DFT results

crystal, case, method, shortest Mn-Rh contact [Å], net atomic charge of the Mn solute from Bader analysis [e], "GB expansion along the plane normal, referenced to the clean GB [Å]", magnetic moment of the Mn impurity [Bohr magnetons]
fcc Rh Σ5(001) twist GB with Mn solute, "substitutional at Rh site, 2.77 solute atoms/nm²", r2SCAN meta-GGA, 2.74, 0.92, 0.02, 3.98